* D019 GaMn<sub>3</sub> in P6<sub>3</sub>/mmc, no. 194, vanadium-on-Ga substitution, on 1 of 6 sublattice sites: r2SCAN+rVV10 (remark: not the ground state; doubtful) ΔE<sub>sub</sub> 0.2 eV
* strontium aluminum niobate (Sr<sub>2</sub>AlNbO<sub>6</sub>) in Fm-3m, no. 225, Zr<sub>Nb</sub>, on 1 of 4 sublattice sites: PET-OMat-S+D3(BJ) (machine-learned potential) ΔE<sub>sub</sub> -0.8 eV
* Sn<sub>3</sub>Ge<sub>2</sub>S<sub>2</sub>Se<sub>8</sub> in P-3m1, no. 164, P<sub>S</sub>, on 1 of 6 sublattice sites: rVV10 ΔE<sub>sub</sub> 1.7 eV
* Zn<sub>5</sub>MgS<sub>4</sub>Se<sub>2</sub> in P3m1, no. 156, Sb<sub>Se</sub> (next to 3 Mg and 1 Zn), on 1 of 6 sublattice sites: r2SCAN meta-GGA ΔE<sub>sub</sub> 3.7 eV
* ZnPt<sub>2</sub>Ti<sub>3</sub> in Pmma, no. 51, Mg<sub>Ti</sub> (next to 6 Pt, 4 Ti and 2 Zn), on 1 of 12 sublattice sites: DFT (PBEsol) ΔE<sub>sub</sub> 0.7 eV
* BeZn4Te5 in R3m, Bi substituting for Zn (site 3 of 4), 1 in 16: vdW-DF2 (remark: doubtful: it includes the strain energy of another functional's geometry) ΔE<sub>sub</sub> 2.6 eV
* Nb<sub>4</sub>N<sub>5</sub> in I4/m, no. 87, Na<sub>Nb</sub>, on 1 of 16 sublattice sites: PET-OMAD-S (machine-learned potential) ΔE<sub>sub</sub> 3.2 eV
* Ga<sub>7</sub>Te<sub>10</sub> in R32, no. 155, Pt<sub>Te</sub> (site 3 of 5), on 1 of 20 sublattice sites: DFT (PBEsol) ΔE<sub>sub</sub> 0.9 eV
* zinc-blende InAs in F-43m, Ti substituting for In, 1 in 16: r2SCAN meta-GGA (remark: doubtful: the run may have ended in a false, metastable or unconverged electronic or spin state) ΔE<sub>sub</sub> 0.2 eV
* CaH2PbO2Br2 in Cm, N substituting for O (3-fold site), 1 in 8: SevenNet-l3i5 (machine-learned potential) ΔE<sub>sub</sub> 4.5 eV
* Sc<sub>2</sub>SbSe in Pnma, no. 62, Mo<sub>Sb</sub>, on 1 of 8 sublattice sites: PET-OMAD-S (machine-learned potential) ΔE<sub>sub</sub> 4.5 eV
* L12 GaFe<sub>3</sub> in Pm-3m, no. 221, W<sub>Ga</sub>, on 1 of 8 sublattice sites: PET-OMat-S (machine-learned potential) ΔE<sub>sub</sub> 1.3 eV
* BeZnGe2N4 in I-4, Ga substituting for Ge (site 2 of 2), 1 in 10: r2SCAN+rVV10 ΔE<sub>sub</sub> 1.2 eV
* monoclinic WO3 in P21/c, Sn substituting for W (site 1 of 2), 1 in 8: DFT (PBEsol) (remark: doubtful: the cell isn't fully relaxed) ΔE<sub>sub</sub> 6.4 eV
* KCNSe in P21/c, Cs substituting for K, 1 in 8: r2SCAN meta-GGA (remark: doubtful: the cell isn't fully relaxed) ΔE<sub>sub</sub> -0.1 eV
* La2ScRh4Si3 in C222, Cu substituting for Rh (site 2 of 3), 1 in 12: r2SCAN+SOC (remark: doubtful: it includes the strain energy of another functional's geometry) ΔE<sub>sub</sub> 1.8 eV
* La5SnTe4 in I4/m, Y substituting for La (next to 1 Sn and 5 Te), 1 in 15: DFT (PBEsol) ΔE<sub>sub</sub> 0.4 eV
* Cr3Ir in Pm-3n, Bi substituting for Ir, 1 in 8: r2SCAN meta-GGA ΔE<sub>sub</sub> 3.0 eV
* Ru<sub>2</sub>YCP in C2/c, no. 15, Ca<sub>Y</sub>, on 1 of 6 sublattice sites: HSE06 hybrid DFT ΔE<sub>sub</sub> 1.4 eV
* In<sub>5</sub>P<sub>2</sub>As<sub>3</sub> in F222, no. 22, Se<sub>As</sub> (site 2 of 2), on 1 of 9 sublattice sites: r2SCAN meta-GGA ΔE<sub>sub</sub> 0.3 eV
* Cs2Ge3Te5 in C2/m, Sr substituting for Cs, 1 in 6: HSE06 hybrid DFT ΔE<sub>sub</sub> -0.8 eV
* AlGa<sub>4</sub>Ni in I4/mcm, no. 140, In<sub>Ga</sub>, on 1 of 16 sublattice sites: DFT (PBEsol) ΔE<sub>sub</sub> 0.5 eV
* Be<sub>2</sub>SSe in P-4m2, no. 115, As<sub>S</sub>, on 1 of 16 sublattice sites: DFT-LDA (remark: doubtful: it includes the strain energy of another functional's geometry) ΔE<sub>sub</sub> 3.4 eV
* Cd<sub>7</sub>Se<sub>6</sub>Te in R3m, no. 160, Cu<sub>Cd</sub> (site 5 of 7), on 1 of 21 sublattice sites: HSE06 hybrid DFT (remark: doubtful: the cell isn't fully relaxed) ΔE<sub>sub</sub> 2.0 eV
* Ti<sub>5</sub>Ge<sub>3</sub> in P6<sub>3</sub>/mcm, no. 193, Cu<sub>Ti</sub> (15-fold site), on 1 of 20 sublattice sites: r2SCAN+D3(BJ) ΔE<sub>sub</sub> 2.0 eV
* CoI2O6 in P21, N substituting for O (site 1 of 6), 1 in 24: MS0 (remark: doubtful: it includes the strain energy of another functional's geometry) ΔE<sub>sub</sub> 4.3 eV
* Ba5In2Sn in Fmmm, Ga substituting for Sn, 1 in 4: PET-OMat-S (machine-learned potential) ΔE<sub>sub</sub> 1.2 eV
* ScInTe2 in R3m, Bi substituting for Te (site 1 of 2), 1 in 14: DFT (PBEsol) ΔE<sub>sub</sub> 1.4 eV
* tetragonal InTe in I4/mcm, Sn substituting for In (4-fold site), 1 in 16: HSE06 hybrid DFT (remark: doubtful) ΔE<sub>sub</sub> 1.1 eV
* K<sub>4</sub>HClBr<sub>2</sub> in P2/m, no. 10, Se<sub>Cl</sub>, on 1 of 4 sublattice sites: DFT (PBEsol) ΔE<sub>sub</sub> 3.4 eV
* Pd5CuAs in P4/mmm, Ge substituting for As, 1 in 4: r2SCAN+D3(BJ)-ATM ΔE<sub>sub</sub> 0.0 eV
* ZnAu<sub>2</sub>Sc in Fm-3m, no. 225, Y<sub>Sc</sub>, on 1 of 8 sublattice sites: LDA+SOC ΔE<sub>sub</sub> 0.1 eV